First-principles data

## BaNi4O8 in R-3m, Mn substituting for Ni (site 1 of 2), 1 in 8
LDA results
remark: doubtful: the cells may differ in a second way, such as a distortion that only some of them made, so their differences needn't come from the stated change
electronic DOS in a window of about ±0.4 eV centered on the Fermi energy: 0.592 states/eV per atom
degree of spin polarisation around EF: 22.49 %

## Fe5Ni3 in R3m
PBEsol results
remark: doubtful
electronic DOS in a window of about ±0.4 eV centered on the Fermi energy: 1.333 states/eV per atom
degree of spin polarisation around EF: -12.25 %
maximum spin magnetic moment on a single atom: 2.381 μB

## Ge3 Sn1 in C2/m
PBEsol results
remark: doubtful: it relaxed to a cell whose proportions differ from the given one's by over 8%
electronic DOS in a window of about ±0.4 eV centered on the Fermi energy: 0.091 states/eV per atom

## Ba1 Se1 Te1 in Imm2
TM results
electronic DOS in a window of about ±0.4 eV centered on the Fermi energy: 0.172 states/eV per atom

## Ti2Sn in I4/mmm
AM05 results
electronic DOS in a window of about ±0.4 eV centered on the Fermi energy: 1.034 states/eV per atom

## Hf1 Se8 Ta1 Ti2 in C2/m
HSE06+D3(BJ) results
electronic DOS in a window of about ±0.4 eV centered on the Fermi energy: 0.256 states/eV per atom

## Ni3 Si3 Y1 in I4/mmm
HSE06 results
electronic DOS in a window of about ±0.4 eV centered on the Fermi energy: 0.274 states/eV per atom

## Mo2 Re2 S5 Te3 in Pm
LDA results
electronic DOS in a window of about ±0.4 eV centered on the Fermi energy: 0.419 states/eV per atom

## Mn5 Os1 in P1
HSE06 results
remark: doubtful: it relaxed to a cell whose proportions differ from the given one's by over 8%
electronic DOS in a window of about ±0.4 eV centered on the Fermi energy: 0.622 states/eV per atom

## Ba2 Ga7 Mg1 in P-4m2, Mg-site Sn, substituted fraction x = 1/4
PBEsol results
electronic DOS in a window of about ±0.4 eV centered on the Fermi energy: 0.290 states/eV per atom

## Hf3TaSe8 in P-3m1, neutral Ta-on-Hf antisite (site 2 of 2), 36-atom cell
MN15-L results
electronic DOS in a window of about ±0.4 eV centered on the Fermi energy: 0.313 states/eV per atom

## Ag5CuSn2 in Fmm2, Ni substituting for Ag (site 2 of 5), 1 in 20
SG4 results
electronic DOS in a window of about ±0.4 eV centered on the Fermi energy: 0.309 states/eV per atom

## Ti3Rh2In3 in P-62m
r2SCAN results
electronic DOS in a window of about ±0.4 eV centered on the Fermi energy: 0.585 states/eV per atom

## B4 Ir4 Rh1 Y2 in Fmmm, B-site C, dopant: C, 25%
LDA results
remark: doubtful: the average over energy may be far from the value at the Fermi level itself, and can even change the other way
electronic DOS in a window of about ±0.4 eV centered on the Fermi energy: 0.352 states/eV per atom

## Al3 Cu1 Hf3 Ni1 Pd1 in P-6
HSE06 results
electronic DOS in a window of about ±0.4 eV centered on the Fermi energy: 0.414 states/eV per atom

## Au4 Ca2 Ga4 La1 Sr1 in C2/m
BLYP results
electronic DOS in a window of about ±0.4 eV centered on the Fermi energy: 0.602 states/eV per atom

## Ag1 Cu2 Ga1 S4 in Pmn2_1, Ga-site Cd, substituted fraction x = 1/4
HSEsol results
electronic DOS in a window of about ±0.4 eV centered on the Fermi energy: 0.520 states/eV per atom

## N2 Ta1 W1 in Cmc2_1, Ta-site Sb, substituted fraction x = 1/8
r2SCAN results
electronic DOS in a window of about ±0.4 eV centered on the Fermi energy: 0.354 states/eV per atom

## Ca1 Ge1 Pt1 in Imm2, Pt-site Al, substituted fraction x = 1/8
PBEsol results
electronic DOS in a window of about ±0.4 eV centered on the Fermi energy: 0.316 states/eV per atom

## Mg2 Ni1 Rh1 Sb2 in Ibam
HSE06 results
electronic DOS in a window of about ±0.4 eV centered on the Fermi energy: 0.383 states/eV per atom

## Ag3 Bi1 Se4 in C2/m, Se-site Sb (next to 4 Ag and 2 Bi), substituted fraction x = 1/16
mBEEF results
electronic DOS in a window of about ±0.4 eV centered on the Fermi energy: 0.375 states/eV per atom

## Co4 Ta1 Zr1 in F-43m
WC results
remark: doubtful: the average over energy may be far from the value at the Fermi level itself, and can even change the other way
electronic DOS in a window of about ±0.4 eV centered on the Fermi energy: 1.328 states/eV per atom

## Hf1 N5 Ti1 Zr3 in I4mm, N-site O (next to 1 Hf, 1 Ti and 4 Zr), dopant: O, 20%
vdW-DF-cx results
electronic DOS in a window of about ±0.4 eV centered on the Fermi energy: 0.378 states/eV per atom

## Pt2 Se3 Te1 in C2/m
r2SCAN results
electronic DOS in a window of about ±0.4 eV centered on the Fermi energy: 0.275 states/eV per atom

## Bi1 Nb3 in Pm-3n, Bi-site Ag, substituted fraction x = 1/8
PBEsol results
electronic DOS in a window of about ±0.4 eV centered on the Fermi energy: 0.971 states/eV per atom

## Nb1 Sc2 Zn1 in P4/mmm, neutral Sc antisite on the Nb site, calculated in a cell of 32 atoms
mTASK results
electronic DOS in a window of about ±0.4 eV centered on the Fermi energy: 0.726 states/eV per atom

## Cu9 Ni3 Y1 in P-1, Cu-site Mn (next to 10 Cu, 3 Ni and 1 Y), substituted fraction x = 1/18
r2SCAN results
electronic DOS in a window of about ±0.4 eV centered on the Fermi energy: 0.499 states/eV per atom
degree of spin polarisation around EF: -7.96 %
net spin magnetisation per cell: 4.472 μB
maximum spin magnetic moment on a single atom: 3.925 μB

## Ag1 Ca2 Sn4 Zn3 in P-4m2
v2-sregTM results
electronic DOS in a window of about ±0.4 eV centered on the Fermi energy: 0.247 states/eV per atom

## Ta4AlC3 MAX phase, Al-site Cd, dopant: Cd, 25%
HISS results
electronic DOS in a window of about ±0.4 eV centered on the Fermi energy: 0.232 states/eV per atom

## N6 Y5 Zr1 in C2/m
optPBE-vdW results
electronic DOS in a window of about ±0.4 eV centered on the Fermi energy: 0.136 states/eV per atom

## HfZrCS in P-3m1, neutral Hf vacancy, 32-atom cell
optB88-vdW results
electronic DOS in a window of about ±0.4 eV centered on the Fermi energy: 0.263 states/eV per atom

## Hf3 Pd4 in R-3
rev-vdW-DF2 results
electronic DOS in a window of about ±0.4 eV centered on the Fermi energy: 0.661 states/eV per atom